low-density amorphous structure of InGaZnO4 at 5.53 grams per cubic centimetre, Ga atom (neighbours O at 1.83, 1.85 and 1.87 Å; H at 1.63 Å; nearest metal Ga at 3.10 Å; 1.63 Å from the defect) at an O vacancy holding one H (charge +1; as H on metal; the missing O was bonded to 1 Ga and 2 Zn; nearest metals Ga at 1.7 Å, Zn at 1.8 Å, Zn at 2.4 Å, Zn at 3.3 Å and Zn at 3.4 Å) | DFT (r2SCAN) (remark: such values missed their lab check; a learned potential made the glass) | ⁷¹Ga QCC (C_Q) -10.3 MHz | EFG asymmetry parameter η 0.62
amorphous mixed oxide of indium, gallium and zinc in the atomic proportions 1:4:1, Ga atom (bonded to 4 O at 1.82 to 1.88 Å), defect-free, quenched sample 2 | DFT (r2SCAN) (remark: such values missed their lab check; a learned potential made the glass) | ⁷¹Ga QCC (C_Q) 14.4 MHz | EFG asymmetry parameter η 0.33
amorphous mixed oxide of indium, gallium and zinc in the atomic proportions 1:3:2, Ga atom (bonded to 4 O at 1.82 to 1.94 Å), defect-free, quenched sample 1 | r2SCAN with semicore states (remark: such values missed their lab check; a learned potential made the glass) | ⁷¹Ga QCC (C_Q) -22.0 MHz
amorphous mixed oxide of indium, gallium and zinc in the atomic proportions 2:2:1, Ga atom (bonded to 5 O at 1.85 to 2.07 Å), defect-free, quenched sample 3 | r2SCAN with semicore states (remark: such values missed their lab check; a learned potential made the glass) | ⁷¹Ga QCC (C_Q) -16.2 MHz
amorphous In-Ga-O with In:Ga = 1:1, Ga atom (with a share of the trapped electrons; neighbours O at 1.84, 1.94 and 2.07 Å; nearest metal Ga at 2.45 Å; 1.44 Å from the defect) at an O vacancy (charge 0; the missing O was bonded to 1 In and 2 Ga; nearest metals Ga at 1.4 Å, Ga at 1.6 Å, In at 2.6 Å, In at 3.8 Å and In at 3.9 Å) | HSE06 on r2SCAN geometries (remark: such values missed their lab check; a learned potential made the glass) | ⁷¹Ga QCC (C_Q) -40.2 MHz | EFG asymmetry parameter η 0.58
amorphous Ga-Zn-O with Ga:Zn = 5:1, Ga atom (bonded to 5 O; 3.59 Å from the defect) at interstitial H (charge +1; as a hydroxyl; nearest metals Ga at 2.5 Å, Zn at 2.6 Å, Ga at 2.8 Å, Ga at 3.4 Å and Zn at 3.5 Å) | HSE06 on r2SCAN geometries (remark: such values missed their lab check; a learned potential made the glass; includes a lasting rearrangement of the glass; the sign means little, as η is near 1) | ⁷¹Ga QCC (C_Q) 20.0 MHz
amorphous Ga2O3, Ga atom (bonded to 6 O at 1.90 to 2.20 Å), defect-free, quenched sample 4 | DFT (r2SCAN) (remark: such values missed their lab check; a learned potential made the glass) | ⁷¹Ga QCC (C_Q) -18.4 MHz | EFG asymmetry parameter η 0.59
amorphous mixed oxide of indium, gallium and zinc in the atomic proportions 1:1:2, Ga atom (bonded to 5 O at 1.90 to 2.04 Å), defect-free, quenched sample 4 | HSE06 on r2SCAN geometries (remark: such values missed their lab check; a learned potential made the glass) | ⁷¹Ga QCC (C_Q) -11.7 MHz
amorphous mixed oxide of indium, gallium and zinc in the atomic proportions 2:3:1, Ga atom (bonded to 4 O; 2.63 Å from the defect) at interstitial H (charge -1; as a hydroxyl; nearest metals Zn at 2.5 Å, Ga at 2.6 Å, In at 2.8 Å, In at 2.9 Å and In at 3.0 Å) | DFT (r2SCAN) (remark: such values missed their lab check; a learned potential made the glass; metals trap two of the electrons, and in HSE06 such forms are almost never as stable as charge +1; includes a lasting rearrangement of the glass; the sign means little, as η is near 1) | ⁷¹Ga QCC (C_Q) -19.9 MHz | EFG asymmetry parameter η 0.98
amorphous In-Ga-O with In:Ga = 1:2, Ga atom (bonded to 5 O; to 6 O without the defect; 2.47 Å from the defect) at an O vacancy (charge 0; the missing O was bonded to 2 In and 2 Ga; nearest metals Ga at 1.5 Å, In at 1.9 Å, In at 2.3 Å, Ga at 2.5 Å and Ga at 3.4 Å) | LAK on r2SCAN geometries (remark: such values missed their lab check; a learned potential made the glass; the sign means little, as η is near 1) | ⁷¹Ga QCC (C_Q) -19.8 MHz
amorphous In-Ga-O with In:Ga = 1:5, Ga atom (bonded to 6 O; 2.82 Å from the defect) at interstitial H (charge +1; as a hydroxyl; nearest metals Ga at 2.3 Å, Ga at 2.4 Å, Ga at 2.5 Å, Ga at 2.8 Å and Ga at 3.4 Å) | DFT (r2SCAN) (remark: such values missed their lab check; a learned potential made the glass; includes a lasting rearrangement of the glass) | ⁷¹Ga QCC (C_Q) 14.9 MHz | EFG asymmetry parameter η 0.04
amorphous mixed oxide of indium, gallium and zinc in the atomic proportions 2:1:1, Ga atom (bonded to 4 O; to 5 O without the defect; 2.18 Å from the defect) at an O vacancy (charge +2; the missing O was bonded to 1 In, 2 Ga and 1 Zn; nearest metals Ga at 2.1 Å, Ga at 2.2 Å, In at 2.7 Å, Ga at 3.0 Å and Zn at 3.1 Å) | LAK on r2SCAN geometries (remark: such values missed their lab check; a learned potential made the glass; includes a lasting rearrangement of the glass) | ⁷¹Ga QCC (C_Q) 33.0 MHz
amorphous mixed oxide of indium, gallium and zinc in the atomic proportions 4:1:1, Ga atom (bonded to 5 O; 3.87 Å from the defect) at an O vacancy (charge +2; the missing O was bonded to 3 In and 1 Zn; nearest metals In at 2.3 Å, In at 2.4 Å, In at 2.4 Å, Zn at 2.7 Å and Ga at 3.6 Å) | DFT (r2SCAN) (remark: such values missed their lab check; a learned potential made the glass; includes a lasting rearrangement of the glass) | ⁷¹Ga QCC (C_Q) -11.8 MHz | EFG asymmetry parameter η 0.58
amorphous mixed oxide of indium, gallium and zinc in the atomic proportions 1:3:6, Ga atom (bonded to 4 O at 1.81 to 1.92 Å) (the higher in coupling of 2 such), defect-free, quenched sample 4 | LAK on r2SCAN geometries (remark: such values missed their lab check; a learned potential made the glass; the sign means little, as η is near 1) | ⁷¹Ga QCC (C_Q) 18.7 MHz
amorphous mixed oxide of indium, gallium and zinc in the atomic proportions 3:1:2, Ga atom (bonded to 5 O at 1.87 to 2.11 Å), defect-free, quenched sample 1 | r2SCAN with semicore states (remark: such values missed their lab check; a learned potential made the glass) | ⁷¹Ga QCC (C_Q) -16.0 MHz